DFT results

Task: estimate the DFT-PBEsol result for KRhSe2 [No. 164].
Answer: calculated E_g 0.75 eV

Task: estimate the DFT-HSE06 result for HfSi2C3 [P3m1].
Answer: formation energy per atom -0.14 eV/atom

Q: What does r2SCAN+D3(BJ) give for 1T-TaS2 (biaxially strained by +1.2% in the (0001) plane)?
A: The calculated E_g is 0.00 eV.

Task: estimate the DFT (LDA) result for CsHg2 [No. 74].
Answer: formation energy per atom -0.30 eV/atom